First-principles data

We ran r2SCAN with HSE06 band edges on NbIr/diamond(100) (remark: this method failed its lab check) and found that its electron barrier is 4.04 eV and its hole barrier is 1.26 eV.